Simulation summary

| Compound | Space group | Functional | Result |
|---|---|---|---|
| LiSrGdS3 | C2/m | DFT (r2SCAN) | net magnetic moment μ 0.00 Bohr magnetons per atom |
| Ca2AuZn4Si3 | P-4m2 | DFT (r2SCAN) | reflectivity for light of wavelength 450 nm 53 %; reflectivity for light of wavelength 550 nm 46 %; reflectivity for light of wavelength 633 nm 43 %; reflectivity for light of wavelength 650 nm 43 % |
| Li3FeSiO5 | Pna2_1 | r²SCAN+U | largest sphere-integrated spin magnetic moment 3.73 μB; altermagnetic stabilisation energy, min E_other − min EAM -1.5 meV per magnetic atom |
| K2Na2HgSb2 | R-3m | r²SCAN + spin-orbit coupling | valence-band spin splitting 0.00 meV; k-linear spin-splitting coefficient of the valence band 0.00 eV Å; conduction band spin-splitting energy 0.00 meV; linear spin-splitting coefficient of the conduction band 0.00 eV Å |